Simulation summary

Crystal; Symmetry; System; Theory; Remark; Initial-state ΔBE(As 3d) vs. defect-free crystal (single atom at r = 1.0 Å from defect center) [eV]; Initial-state As 3d core-level binding-energy shift relative to the perfect crystal, averaged over 3 atoms 3.1 Å from the defect center [eV]; Initial-state As 3d core-level binding-energy shift relative to the perfect crystal, averaged over 6 atoms 4.1 Å from the defect center [eV]; Initial-state As 3d core-level binding-energy shift relative to the perfect crystal, averaged over 2 atoms 4.8 Å from the defect center [eV]
zincblende GaAs; F-43m, No. 216; As-C pair (As_Ga–C_As), q = +1; r2SCAN; "such values missed their lab check; one k-point can split like atoms by about 0.3 eV"; 2.45; 0.93; 0.15; 0.12